First-principles data

| formula | case | method | net atomic charge of gallium in the Hirshfeld scheme [e] | Hirshfeld charge q(CH3) of each methyl ligand [e] | HPA charge on N(SiMe₃)₂ [e] |
|---|---|---|---|---|---|
| gaseous GaMe2(hmds) | name: (bis(trimethylsilyl)amido)dimethylgallium | ωB97X-D3(BJ) | 0.54 | -0.15 | -0.23 |